Computed values

olivine-type Mg2SiS4 by DFT (r2SCAN) -> lattice thermal conductivity along a at 300 K by the Boltzmann equation in r2SCAN 3.21 W/(m K), lattice thermal conductivity along b at 300 K by the Boltzmann equation in r2SCAN 4.30 W/(m K), lattice thermal conductivity along c at 300 K by the Boltzmann equation in r2SCAN 6.55 W/(m K), free path beyond which half of the heat is carried at 300 K by the Boltzmann equation in r2SCAN 29.3 nm, mean lattice thermal conductivity with one isotope of each element at 300 K by the Boltzmann equation in r2SCAN 4.77 W/(m K), share of the heat-carrying phonons' scattering that is by four-phonon collisions at 300 K by the Boltzmann equation in r2SCAN 5.6 %
Zn2HfO4 [C2/m] by hybrid DFT (HSE06) -> calculated band gap 4.55 eV